Ti2C (Fd-3m) was studied in HSEsol, where its DOS within ~0.4 eV of EF equals 0.346 states/eV per atom.
Within GGA-PBEsol, Cu2ZnGeTe3Se (P1) is found to have a DOS within ~0.4 eV of EF of 0.140 states/eV per atom, an ω_max(Γ) of the simulation cell of 225.1 cm-1 and a Cu2ZnGeTe4–Cu2ZnGeSe4 mixing energy (I-4 endmembers as reference) of 9.213 meV atom⁻¹.
Within r2SCAN+SOC, Al4N2PAs (I-42m) is found to have a DOS within ~0.4 eV of EF of 0.137 states/eV per atom.
La4Pd3O8 (I4/mmm) ((001) plane strained biaxially by -0.8%) was studied in r²SCAN, where its DOS within ~0.4 eV of EF equals 0.147 states/eV per atom, its elastic strain energy equals 2.511 meV atom⁻¹ and its average in-plane normal stress (+ tensile, − compressive) equals -3.453 GPa.